DFT results

We ran DFT-r2SCAN on the (100) surface of CoIn2 (space group Fddd) (6.4 Å film) and found that its magnetization M is 0.5 Bohr magnetons per atom.

We ran DFT-r2SCAN on a (010)-oriented surface of CoNiZr2 (space group P21/m) (4.0 Å thick film) and found that its surface energy σ is 2.0 J/m².